Crystal & Symmetry & Method & Result \\
\hline
Cu₈Sn & I4/mmm & DFT (r2SCAN) & unscreened Drude plasma frequency ħω_p 7.79 eV; minimum principal-axis bare plasma energy ħω_p,min 7.63 eV; lowest volume plasmon energy Ep 11.67 eV; plasmonic quality factor −ε1/ε2 at 633 nm 2.3; total solar absorptance of an opaque surface 20 %; luminous transmittance of a 10 nm thick film 45 % \\
ZrZn₅ & P6/mmm & DFT (r2SCAN) & worst-axis resistivity scaling figure of merit ρ0 × λ 25.0 ×10⁻¹⁶ Ω m² \\
PbNb2F11 & Ibam & DFT (r2SCAN) & lead 6s occupation number per atom 1.9; occupied Pb 6s band center relative to the Fermi level -7.46 eV; lead 6p occupation number per atom 0.5; occupied Pb 6p band center relative to the Fermi level -7.78 eV; niobium 4d occupation number per atom 2.3; occupied Nb 4d band center relative to the Fermi level -7.37 eV \\
LaAuGa2 & Cmcm & DFT (r2SCAN) & hyperbolic bandwidth 0.00 eV; average interband ε₂ between 800 and 2500 nm 26 \\